First-principles data

| compound | space group | system | method | remark | result |
|---|---|---|---|---|---|
| Pd5Cu2 | C2/m | +5.4% shear strain between [100] and [010] | DFT-PBE | - | density of states within about 0.2 eV of the Fermi level 1.242 states/eV per atom; energy relative to the unstrained cell 10.23 meV/atom; shear stress 4.202 GPa |
| MnFePdNi5 | P4/mmm | -0.75% biaxial strain in the (001) plane | DFT (LDA) | - | density of states within about 0.2 eV of the Fermi level 0.851 states/eV per atom; spin polarisation near the Fermi level -25.07 %; largest spin moment on one atom 2.966 μB |
| W2ZrTiN4 | Cmmm | at 2 GPa | DFT-PBEsol | - | density of states within about 0.2 eV of the Fermi level 0.487 states/eV per atom |
| Zn3Ag3AsP2 | No. 174 | - | DFT-PBE | - | density of states within about 0.2 eV of the Fermi level 0.282 states/eV per atom |
| Sn2Si3 | No. 44 | strained +1.5% in shear between [100] and [001] | DFT-PBE | - | density of states within about 0.2 eV of the Fermi level 0.074 states/eV per atom; energy relative to the unstrained cell 0.831 meV/atom; shear stress 0.671 GPa |
| rhenium hexachloride | No. 148 | uniaxial [0001] strain of -3% | r²SCAN+rVV10 | - | density of states within about 0.2 eV of the Fermi level 0.486 states/eV per atom; spin polarisation near the Fermi level 99.90 %; largest spin moment on one atom 0.931 μB; energy relative to the unstrained cell 3.225 meV/atom; uniaxial stress, positive in tension -1.373 GPa |
| MnRhAg2 | Fm-3m | at 3 GPa | DFT-r2SCAN | - | density of states within about 0.2 eV of the Fermi level 0.373 states/eV per atom; mean Fermi velocity 5.640 10⁵ m/s; spin polarisation near the Fermi level -23.44 %; largest spin moment on one atom 4.256 μB |
| PbSi3 | No. 160 | - | WC | - | density of states within about 0.2 eV of the Fermi level 0.121 states/eV per atom |
| FeB-type titanium monosilicide | - | uniaxial [001] strain of +2.4% | DFT-r2SCAN | - | density of states within about 0.2 eV of the Fermi level 0.292 states/eV per atom |
| CaIn2 | No. 194 | (0001)-plane biaxial strain: +1.2% | DFT-PBEsol | - | density of states within about 0.2 eV of the Fermi level 0.180 states/eV per atom; energy relative to the unstrained cell 2.145 meV/atom; mean in-plane stress, positive in tension 1.362 GPa |
| YbSi | Cmcm | - | DFT-PBE | doubtful | density of states within about 0.2 eV of the Fermi level 0.390 states/eV per atom; mean Fermi velocity 3.837 10⁵ m/s |
| Ag3Zn | No. 221 | - | WC | doubtful | density of states within about 0.2 eV of the Fermi level 0.259 states/eV per atom |
| CoAg2 | No. 164 | - | DFT-PBEsol | not the ground state | density of states within about 0.2 eV of the Fermi level 0.908 states/eV per atom; mean Fermi velocity 3.693 10⁵ m/s; spin polarisation near the Fermi level -68.34 %; largest spin moment on one atom 1.732 μB |
| NiZnN2Cl2 | Amm2 | - | DFT-PBE | - | density of states within about 0.2 eV of the Fermi level 0.418 states/eV per atom |
| Fe3PtNi | P4mm | +2.4% uniaxial strain along [001] | DFT-PBEsol | doubtful | density of states within about 0.2 eV of the Fermi level 0.798 states/eV per atom; spin polarisation near the Fermi level -44.27 %; energy relative to the unstrained cell 2.666 meV/atom |
| Mg3HgSe2Te2 | No. 47 | - | DFT-r2SCAN | doubtful | density of states within about 0.2 eV of the Fermi level 0.118 states/eV per atom |